TaHCl₄ adsorbate on Al₃Ta(110), Al-terminated
functional: r2SCAN+rVV10//rev-vdW-DF2
remark: the same calculation in rev-vdW-DF2 missed its lab check
formation energy referenced to solid Ta and gas-phase HCl and H₂: -5.75 eV

gaseous RhI2⁻, triplet, anion of: rhodium diiodide
functional: ωB97X-D3(BJ)
zero-point vibrational energy (ZPVE): 0.028 eV

gas-phase dissociation GeH(OMe)3 → Ge(OMe)3 + H
functional: r2SCAN-D4//ωB97X-D3(BJ)
remark: not checked against measurements
0 K bond dissociation energy: 3.27 eV

the reaction iPr-amd* + H2O2* → HiPr-amd* + OOH* on Cu(111), HiPr-amd: N,N'-diisopropylacetamidine, iPr-amd: N,N'-diisopropylacetamidinate
functional: optB88-vdW//rev-vdW-DF2
remark: not checked against measurements
reaction energy with each species adsorbed separately: -0.33 eV

gaseous MoCpBr, name: bromo(cyclopentadienyl)molybdenum
functional: ωB97M-V without VV10//ωB97X-D3(BJ)
remark: not checked against measurements
mean static electronic polarizability ⟨α⟩: 16.5 Å³

Cl + Ca system (two neutral atoms in free space), lowest electronic state found, classical scattering by the repulsive part of the potential, by centre-of-mass energy
functional: scalar-relativistic MP2
remark: not checked against measurements
σ_MT(E = 100 eV): 3.53 Å²
σ_MT(E = 300 eV): 2.01 Å²

ZnEt2 adsorbed on bare α-MoO3(010), coverage 0.77 per nm², reacted: split into Zn (on O) and C4H10 (unbound), 2 Zn-C bonds opened and 1 C-C bond formed
functional: r2SCAN+rVV10
remark: not checked against measurements; electrons probably enter the slab's conduction band, so it's sensitive to the cell and method; other products may be lower
E_ads for reactive adsorption from the gas phase (negative if exothermic): -2.28 eV

β-Si3N4(0001) with 6.0 NH2 and 6.0 NH per nm², reaction N-H* + SiMe3(OMe) → N-SiMe3* + MeOH (first ligand exchange), 1.50 nm² cell
functional: r2SCAN+rVV10
remark: this method missed its lab check on barriers
activation energy from the adsorbed state: 1.41 eV
TS energy vs. separated reactants: 0.92 eV
reverse barrier from the adsorbed products: 0.97 eV
overall energy barrier including desorption (largest rise from any state to a later one): 1.41 eV

fluorinated monoclinic ZrO₂(1̄11) surface (18.0 F/nm²), surface Zr atom (bonded to 5 F and 3 O; 1.8 Å below the surface's top heavy atom; one of 3 alike)
functional: r2SCAN ΔSCF on r2SCAN+rVV10 geometries
remark: its lab check passed, but had no case like this; the surface is metastable, as it has a lower form; less sure for a transition metal in a compound
Zr 3d5/2 CLS relative to the substrate component: 0.88 eV
initial-state contribution to the substrate-referenced zirconium 3d5/2 binding-energy shift: 0.40 eV
final-state contribution to the Zr 3d5/2 core-level shift relative to the substrate peak: 0.48 eV

bare NiAl(110), Cl atom (bonded to Al and 2 Ni of the surface) of reacted PCl3 (split into P (on Al and Ni) and 3 × Cl (on Al and Ni)), coverage 1.08 per nm²
functional: r2SCAN on r2SCAN+rVV10 geometries
remark: other products may be lower
ground-state QTAIM charge of Cl: -0.68 e
final-state partial charge on Cl from Bader analysis, including the charge of the core hole: -0.12 e
increase in the adsorbate's Bader electron population with the core hole (an overestimate of the charge transfer): 0.54

4H-SiC, Si-site Sc (Sc_Si), on the 2a site with 4 C neighbours at a mean 1.88 Å
functional: r2SCAN with HSE06 band edges + a polaron self-interaction correction
remark: this method missed its lab check on levels
E_ZPL (electron capture, initial charge 0): 2.54 eV
Franck–Condon shift for electron capture at charge 0: 0.33 eV
mean phonon energy ħω for electron capture at q = 0: 78 meV
lower bound on the electron–phonon coupling strength (Huang–Rhys S) for electron capture at defect charge 0: 4.2
configuration-coordinate crossing-point barrier for electron capture by the 0 charge state: 3.73 eV
PL FWHM (300 K, electron capture, initial charge 0): 0.40 eV

single O₂ molecule in an interstitial position in amorphous 1:3 In-Zn oxide, at a site beside a void where it rests at charge 0 as a triplet O2 molecule, with O bonded to no metal, and O bonded to Zn at 2.27 Å
functional: HSE06 (relaxed in HSE06)
remark: a learned potential made the glass; not checked against measurements, and a related check on crystals missed; one site in one model
(0/-) CTL below the CBM: 0.92 eV

aqueous cleavage of the Si-C bond of Si(OH)3-CH2OH (a cluster model of a low-k film, as made or after a plasma) by water, 3 further explicit waters, in pure water, associative path
functional: r2SCAN-D4/SMD//B3LYP-D4
remark: this method missed its lab check; the change with temperature is unreliable
log10 of the Eyring rate constant per bond (s⁻¹) in pure water at 80 °C: -12.2
log10 of the Eyring rate constant per bond (s⁻¹) in pure water at 160 °C: -9.3

pristine ruthenium (0001) substrate, surface Ru atom (bonded to 9 Ru, and to N of the adsorbate; 0.1 Å above the adsorbate-free surface's top heavy atom) beside intact adsorbed SiMe3(NMe2), coverage 0.99 per nm²
functional: PBEsol ΔSCF on r2SCAN+rVV10 geometries
remark: its lab check passed, but had no case like this
Ru 3d5/2 XPS peak position on a Fermi-referenced binding-energy scale calibrated with one measured line: 279.79 eV
Ru 3d5/2 CLS relative to the substrate component: -0.20 eV

reaction 2 TaCl5(g) + 13/2 [AlH(CH3)2]2(g) → Ta2Al(s) + 5 Al(CH3)3(g) + 4 Al(CH3)2Cl(g) + 3 Al(CH3)Cl2(g) + 13/2 H2(g)
functional: rev-vdW-DF2
remark: this method missed its lab check, putting depositions too far uphill
electronic energy of reaction: 0.01 eV
reaction free energy ΔG(T = 200 °C, p_i = 1 bar for each gas): -7.57 eV
reaction free energy ΔG(T = 300 °C, p_i = 1 bar for each gas): -9.04 eV
reaction free energy ΔG(T = 400 °C, p_i = 1 bar for each gas): -10.50 eV

gaseous InMe3(OMe2), name: (dimethyl ether)trimethylindium
functional: ωB97M-V//ωB97X-D3(BJ)
C 2p character of the orbital vacated on vertical ionization: 76 %
In 5p character of the orbital vacated on vertical ionization: 10 %
H 1s character of the orbital vacated on vertical ionization: 5 %
C 2s character of the orbital vacated on vertical ionization: 5 %
RMS radius of the orbital vacated by vertical ionization: 2.0 Å

MoOI₂(ads) → MoOI(ads) + I(ads) on the Mo(111) surface
functional: r2SCAN+rVV10//rev-vdW-DF2
remark: the same calculation in rev-vdW-DF2 missed its lab check; a bond is so stretched that an adsorbate may be little more than its pieces
E_TS − E_IS, with the adsorbed reactant as initial state: 0.20 eV

rutile TiO2 with 1 Sr for Ti and 2 interstitial H in 16 formula units, lowest arrangement found, stress-free, space group P1, the ideal rutile cell's axes a ≤ b, single domain at 0 K and fixed strain
functional: GGA-PBEsol
remark: the same calculation in r2SCAN+rVV10 missed its lab check; the rutile cell can't hold a distortion that may lower it; undoped rutile TiO2 comes out much too soft
average static permittivity ⟨ε_s⟩: 136
static dielectric constant along a: 117
total (electronic + ionic) dielectric constant along b: 108
static dielectric constant along c: 183

α-quartz SiO2 [P3221], Ga on Si's site next to interstitial H, charge -1, spin 1/2, about C1 symmetry, nucleus: O with 2 Si at 1.60 Å, 2.89 Å from the atom with the most spin
functional: DD-PBE0 on HSE06 geometries
remark: this charge is never the stable one
isotropic hyperfine interaction with the oxygen-17 nucleus: -79.0 MHz
A_dip(¹⁷O) (A∥ = A_iso + 2A_dip): -7.89 MHz
electric quadrupole interaction constant eQV_zz/h of O-17: -5.89 MHz
site spin magnetisation (Voronoi-cell integration): 0.096 electrons

gas-phase dissociative electron attachment e⁻ + SiMe(NH2)2 → Si(NH2)2 + CH3⁻
functional: PBE0-D3(BJ)//ωB97X-D3(BJ)
remark: not checked against measurements
thermodynamic threshold energy at 0 K: 1.84 eV

Ru(acac)2(CO)2 adsorbed on Al-terminated RuAl(100), acac: acetylacetonate
functional: RPBE//rev-vdW-DF2
remark: the same calculation in rev-vdW-DF2 missed its lab check
surface binding energy of the adsorbate, E_b (negative if bound): -1.54 eV
E_f (vs. Ru(s), CH₄(g), H₂O(g), H₂(g)): 14.92 eV

NiSi2 [Fm-3m], randomly placed Ni atoms on Si sites, 5.8 per 100 lattice sites, or 9% of the Si sites
functional: GGA-PBEsol
g(E_F), electronic density of states per atom at the Fermi level: 0.28 states/(eV atom)

amorphous-phase InGaZnO₄, In atom (bonded to 5 O; 3.45 Å from the defect) at an O vacancy (charge 0; the missing O was bonded to 1 Ga and 2 Zn; nearest metals Zn at 1.6 Å, Ga at 1.7 Å, Zn at 1.8 Å, Zn at 2.7 Å and Zn at 3.3 Å)
functional: HSE06 on r2SCAN geometries
remark: such values missed their lab check, which had only other elements; a learned potential made the glass
¹¹⁵In quadrupolar coupling constant C_Q: -161 MHz

the gas-phase dissociative ionization e⁻ + InCl2 → InCl + Cl⁺ + 2 e⁻
functional: CCSD(T)//ωB97X-D3(BJ)
remark: not checked against measurements
thermodynamic threshold energy at 0 K: 14.66 eV